{"formula": "RbNdTe2", "sg": "R-3m", "xc": "r²SCAN+rVV10 and r²SCAN", "electron Frohlich coupling": 1.72, "electron polaron binding [meV]": 33, "electron polaron mass [m_e]": 0.69, "hole Frohlich coupling": 1.69, "hole polaron binding [meV]": 32, "hole polaron mass [m_e]": 0.68}